First-principles data

Q: What does GFN1-xTB (tight binding) give for hexagonal diamond Sn (remark: without LO-TO splitting)?
A: The highest phonon wavenumber at q = 0 (without LO–TO splitting) is 224 cm^-1.
Experiment gives Sn (β-Sn, I41/amd) a highest zone-centre phonon of 132.5 cm⁻¹ (Γ5 mode, neutron scattering).

Task: estimate the SevenNet-l3i5 (machine-learned potential) result for GaInBN3 (P3m1) (remark: without LO-TO splitting).
Answer: highest phonon wavenumber at q = 0 (without LO–TO splitting) 1130 cm^-1